Computed values

PoTeSe4 in P2/m
functional: PBEsol+D3(BJ)+SOC
remark: doubtful: it includes the strain energy of another functional's geometry
energy relative to the composition-weighted average of TeSe₂ and PoSe₂ in their R3̄m forms: 0.866 meV per atom